Simulation summary

Task: estimate the r2SCAN meta-GGA result for a H_i center in AlTi2C (space group P6_3/mmc) (1 bar H2 atmosphere, in the absence of compound formation) (remark: not checked against measurements).
Answer: log10 of the hydrogen solubility (atoms per host atom) at 800 °C -2.4

Q: What does r2SCAN+rVV10 on rescaled r2SCAN geometries give for a H_i center in rhodium monosilicide (space group Pnma) (1 bar H2 atmosphere, in the absence of compound formation) (remark: not checked against measurements)?
A: The log10 of the hydrogen solubility (atoms per host atom) at 100 °C is -12.2, the log10 of the hydrogen solubility (atoms per host atom) at 400 °C is -8.3 and the log10 of the hydrogen solubility (atoms per host atom) at 800 °C is -6.4.

Q: What does PBEsol on rescaled r2SCAN geometries give for H at a vacancy trap site in molybdenum (space group Im-3m) (vacancies in thermal equilibrium, H2 partial pressure of 1 bar, neglecting compound formation) (remark: not checked against measurements)?
A: The log10 of the hydrogen solubility (atoms per host atom) at 100 °C is -33.9, the log10 of the hydrogen solubility (atoms per host atom) at 400 °C is -19.7 and the log10 of the hydrogen solubility (atoms per host atom) at 800 °C is -13.0.

Task: estimate the PBEsol on rescaled r2SCAN geometries result for interstitial H in VSi2 (space group P6222) (under 1 bar of H2, if no compound forms) (remark: not checked against measurements).
Answer: log10 of the hydrogen solubility (atoms per host atom) at 100 °C -13.8, log10 of the hydrogen solubility (atoms per host atom) at 400 °C -9.3 and log10 of the hydrogen solubility (atoms per host atom) at 800 °C -7.2

Task: estimate the r2SCAN meta-GGA result for a H_i center in TiRu (space group Pm-3m) (1 bar H2 atmosphere, in the absence of compound formation) (remark: not checked against measurements).
Answer: log10 of the hydrogen solubility (atoms per host atom) at 100 °C -10.0, log10 of the hydrogen solubility (atoms per host atom) at 400 °C -6.8 and log10 of the hydrogen solubility (atoms per host atom) at 800 °C -5.2

Q: What does r2SCAN+rVV10 on rescaled r2SCAN geometries give for a H_i center in tantalum(III) nitride (space group P-62m) (1 bar H2 atmosphere, in the absence of compound formation) (remark: not checked against measurements)?
A: The log10 of the hydrogen solubility (atoms per host atom) at 100 °C is -15.9, the log10 of the hydrogen solubility (atoms per host atom) at 400 °C is -10.6 and the log10 of the hydrogen solubility (atoms per host atom) at 800 °C is -8.1.

Q: What does r2SCAN meta-GGA give for a H_i center in iridium(IV) oxide (space group P4_2/mnm) (1 bar H2 atmosphere, in the absence of compound formation) (remark: not checked against measurements)?
A: The log10 of the hydrogen solubility (atoms per host atom) at 100 °C is -5.6, the log10 of the hydrogen solubility (atoms per host atom) at 400 °C is -4.7 and the log10 of the hydrogen solubility (atoms per host atom) at 800 °C is -4.3.

Q: What does r2SCAN meta-GGA give for a H_i center in ruthenium monoaluminide (space group Pm-3m) (1 bar H2 atmosphere, in the absence of compound formation) (remark: not checked against measurements)?
A: The log10 of the hydrogen solubility (atoms per host atom) at 100 °C is -8.2, the log10 of the hydrogen solubility (atoms per host atom) at 400 °C is -5.8 and the log10 of the hydrogen solubility (atoms per host atom) at 800 °C is -4.7.

Task: estimate the r2SCAN+rVV10 on rescaled r2SCAN geometries result for a H_i center in trinickel silicide (space group Pm-3m) (1 bar H2 atmosphere, in the absence of compound formation) (remark: not checked against measurements).
Answer: log10 of the hydrogen solubility (atoms per host atom) at 100 °C -2.0, log10 of the hydrogen solubility (atoms per host atom) at 400 °C -3.0 and log10 of the hydrogen solubility (atoms per host atom) at 800 °C -3.4

Task: estimate the PBEsol on rescaled r2SCAN geometries result for a H_i center in iridium (space group Fm-3m) (1 bar H2 atmosphere, in the absence of compound formation).
Answer: log10 of the hydrogen solubility (atoms per host atom) at 100 °C -13.5, log10 of the hydrogen solubility (atoms per host atom) at 400 °C -8.7 and log10 of the hydrogen solubility (atoms per host atom) at 800 °C -6.4

Task: estimate the RPBE on rescaled r2SCAN geometries result for interstitial H in Al (space group Fm-3m) (under 1 bar of H2, if no compound forms).
Answer: log10 of the hydrogen solubility (atoms per host atom) at 100 °C -15.6, log10 of the hydrogen solubility (atoms per host atom) at 400 °C -10.0 and log10 of the hydrogen solubility (atoms per host atom) at 800 °C -7.3

Task: estimate the r2SCAN+rVV10 on rescaled r2SCAN geometries result for a H_i center in zirconium(III) nitride (space group Fm-3m) (1 bar H2 atmosphere, in the absence of compound formation) (remark: not checked against measurements).
Answer: log10 of the hydrogen solubility (atoms per host atom) at 100 °C -22.6, log10 of the hydrogen solubility (atoms per host atom) at 400 °C -14.2 and log10 of the hydrogen solubility (atoms per host atom) at 800 °C -10.3